| Formula | Symmetry | Theory | Result |
|---|---|---|---|
| Pb2Ti3O8 | P21/m | r2SCANh | average volume per atom 13 Å3/atom |
| potassium metatitanate (K2TiO3) | Cmcm | r2SCAN | shear modulus 28 GPa; elastic modulus 73 GPa |